DFT-HSE06 predicts that Zr incorporated on the Ti sublattice in monoclinic Nb2TiC2 (space group C2/c, #15) (site fraction 1/6) has an energy of substitution of 0.31 eV. MACE-MPA-0 (machine-learned potential) gives As incorporated on the Se sublattice in tetragonal Al2MgSe4 (space group P-42m, #111) (site fraction 1/16) an energy of substitution of 1.92 eV. DFT-HSE06 gives As substituting for N in chalcopyrite ZnSnN2 (space group I-42d) (1 in 16) (remark: doubtful: it includes the strain energy of another functional's geometry) an energy of substitution of 1.39 eV. MS-PBEl gives In incorporated on the Ge sublattice in tetragonal Al4Pt3Sr2Ge (space group P-4m2, #115) (site fraction 1/4) (remark: doubtful: it includes the strain energy of another functional's geometry) an energy of substitution of 0.28 eV. r²SCAN+rVV10 gives As incorporated on the S sublattice (site 1 of 2) in hexagonal Ni3Cs2S4 (space group P6_3/mmc, #194) (site fraction 1/16) an energy of substitution of 1.66 eV. r²SCAN+rVV10 predicts that Zn incorporated on the Al sublattice (next to 6 Al and 6 Mn) in orthorhombic Al2Mn (space group Cmcm, #63) (site fraction 1/24) (remark: not the ground state; doubtful: it includes the strain energy of another functional's geometry) has an energy of substitution of 0.37 eV. DFT-PBEsol gives Bi substituting for Sn (site 1 of 2) in CaRu4Sn6 (space group I-42m) (1 in 18) an energy of substitution of 0.29 eV. BEEF-vdW gives Te incorporated on the As sublattice (site 2 of 2) in triclinic Ga2AsSb (space group P1, #1) (site fraction 1/8) (remark: doubtful) an energy of substitution of 0.38 eV. PET-OMat-S (machine-learned potential) gives Sn substituting for Ga in Ag2Ga2S3Te (space group C2) (1 in 8) an energy of substitution of 1.22 eV. PET-MAD-S 1.6 (machine-learned potential) gives In incorporated on the Au sublattice (site 1 of 2) in rhombohedral Au4RhBa8 (space group R-3m, #166) (site fraction 1/8) an energy of substitution of 1.00 eV. SOGGA gives Br incorporated on the O sublattice in tetragonal Rh2NiO4 (site fraction 1/16) (remark: doubtful: it includes the strain energy of another functional's geometry) an energy of substitution of 2.20 eV. PET-OMat-S (machine-learned potential) predicts that In incorporated on the B sublattice in triclinic BiBaBS4 (space group P-1, #2) (site fraction 1/6) has an energy of substitution of 0.98 eV. PET-OMat-S (machine-learned potential) predicts that Sr incorporated on the La sublattice in hexagonal Ni2La2GeAs (space group P-6m2, #187) (site fraction 1/8) has an energy of substitution of 0.95 eV. PET-OMat-S (machine-learned potential) predicts that S substituting for Se in YScSe2 (space group R-3m) (1 in 14) has an energy of substitution of -0.69 eV. vdW-DF-cx gives As incorporated on the Sn sublattice (site 3 of 8) in triclinic Sn8Ge7Si (space group P1, #1) (site fraction 1/16) (remark: doubtful: it includes the strain energy of another functional's geometry) an energy of substitution of 0.46 eV. r²SCAN+SOC gives Sc incorporated on the Ta sublattice (site 2 of 2) in monoclinic TaSi2C3 (space group Cm, #8) (site fraction 1/6) an energy of substitution of -1.36 eV. DFT-PBEsol gives Pb incorporated on the Ga sublattice (site 1 of 2) in monoclinic Al3Ga2InSb6 (space group Pm, #6) (site fraction 1/8) (remark: doubtful) an energy of substitution of 1.07 eV. PET-OMat-S (machine-learned potential) gives Pt incorporated on the Pd sublattice in tetragonal Zn6PdCo (space group P4/mmm, #123) (site fraction 1/4) (remark: doubtful: it relaxed to a cell whose proportions differ from the given one's by over 8%) an energy of substitution of -0.07 eV. MACE-MPA-0+D3(BJ) (machine-learned potential) predicts that Sb incorporated on the Cd sublattice (next to 4 Se) in trigonal Cd3Se2Te (space group P31m, #157) (site fraction 1/18) has an energy of substitution of 1.93 eV. r²SCAN+D4 gives I incorporated on the S sublattice (site 1 of 3) in monoclinic Ga4TeS3 (space group Cm, #8) (site fraction 1/12) an energy of substitution of 2.10 eV. DFT (LDA) gives O incorporated on the N sublattice (site 2 of 2) in triclinic WTa2CN2 (space group P1, #1) (site fraction 1/12) (remark: doubtful: it includes the strain energy of another functional's geometry) an energy of substitution of -0.43 eV. DFT-r2SCAN gives Cd substituting for Ni in B2 NiAl (space group Pm-3m) (1 in 16) an energy of substitution of 2.70 eV. r²SCAN+SOC gives Sn incorporated on the Ta sublattice in MAX-phase GaTa2C (site fraction 1/16) an energy of substitution of 4.48 eV. DFT-PBEsol gives Sn incorporated on the Si sublattice (site 3 of 3) in monoclinic Au5Ca4Si3 (space group Cm, #8) (site fraction 1/9) an energy of substitution of -0.01 eV. DFT-HSE06 gives V substituting for Hf in HfAg3S4 (space group P-43m) (1 in 4) an energy of substitution of 0.49 eV. DFT-HSE06 predicts that Pb incorporated on the Tl sublattice in trigonal Tl2PdF6 (space group P-3m1, #164) (site fraction 1/6) has an energy of substitution of -0.26 eV. DFT-r2SCAN gives P incorporated on the Si sublattice (site 2 of 4) in tetragonal CSi7 (space group P-4m2, #115) (site fraction 1/28) an energy of substitution of 0.66 eV. DFT-r2SCAN gives Ag incorporated on the Cu sublattice (site 2 of 2) in tetragonal ZnCu3 (space group I4/mmm, #139) (site fraction 1/24) an energy of substitution of 0.45 eV. vdW-DF2 predicts that Mo incorporated on the Ga sublattice in rhombohedral perovskite GaLaO3 (site fraction 1/8) (remark: doubtful: it includes the strain energy of another functional's geometry) has an energy of substitution of 0.15 eV. DFT-PBEsol gives Si incorporated on the Nb sublattice in fergusonite NbYO4 (site fraction 1/4) an energy of substitution of 2.79 eV. DFT-HSE06 gives In incorporated on the Pb sublattice (next to 3 S and 3 Te) in triclinic Pb7S2Te5 (space group P-1, #2) (site fraction 1/14) an energy of substitution of 0.67 eV. vdW-DF-cx predicts that Sb incorporated on the Co sublattice in gamma′-Co3Ta (site fraction 1/24) (remark: doubtful: it includes the strain energy of another functional's geometry) has an energy of substitution of 0.96 eV.